formula & symmetry & system & theory & remark & result \\
\hline
As$_{2}$Ga$_{6}$P$_{3}$Sb & Pm & neutral Ga-site vacancy (site 3 of 6), 24-atom cell, from the pure elements & hybrid DFT (HSE06) & doubtful: it includes the strain energy of another functional's geometry & E$_{form}$ 3.53 eV \\
Co$_{2}$In$_{4}$Sc$_{5}$ (1 0 0) surface & Pbam & 11.2 Å film & DFT (r2SCAN) & - & E$_{surf}$ 1.32 J/m^2 \\
AlGa$_{4}$Sb$_{5}$ & I$\bar{4}$m2 & neutral antisite Sb on the Al sublattice, 50-atom cell, from the pure elements & r2SCAN+SOC & doubtful: it includes the strain energy of another functional's geometry & E$_{form}$ 2.05 eV \\
BaP$_{2}$Zr & R$\bar{3}$m & neutral Ba-site vacancy, 28-atom cell & TM & - & DOS near E$_{F}$ (about ±0.4 eV) 0.359 states/eV per atom \\
Co$_{3}$FeNi$_{8}$ (10$\bar{1}$0) surface & P$\bar{3}$1m & 11.0 Å film & DFT (r2SCAN) & - & E$_{vac}$ − E$_{F}$ 4.35 eV \\
CdS$_{2}$Se$_{2}$Zn$_{3}$ & Cm & substitutional In on the Cd site, 1 in 4 & GAM & doubtful: it includes the strain energy of another functional's geometry & energy of substitution 1.22 eV \\
PtSe$_{2}$ (platinum diselenide) & R$\bar{3}$m & - & optB88-vdW & doubtful: it includes the strain energy of another functional's geometry & formation energy from the elements -0.34 eV per atom \\
HfSe$_{5}$TeTiZr & Cm & - & rev-vdW-DF2 & - & formation energy from the elements -1.19 eV per atom \\
Ca$_{9}$In$_{4}$ (1 0 1) surface & I4/m & 14.7 Å film & DFT (r2SCAN) & - & mean nearest-neighbour distance 3.216 angstrom; slab thickness between the outermost nuclei 13.73 angstrom; minimum distance between any two atoms 3.125 angstrom \\
BiLa$_{2}$Pd$_{4}$Sb$_{3}$ & P$\bar{4}$m2 & - & DFT-PBEsol & - & DOS near E$_{F}$ (about ±0.4 eV) 0.428 states/eV per atom \\
CdCu$_{2}$GeSTe$_{3}$ (0 1 0) surface & Cm & 4.2 Å film & DFT-PBEsol & - & ionization potential (IP) 5.21 eV \\
LiHSe (lithium hydrogen selenide) & Cc & neutral H-site vacancy, 72-atom cell & DFT (r2SCAN) & - & calculated largest energy gap near the Fermi level 2.784 eV; calculated occupied-unoccupied gap 0.462 eV \\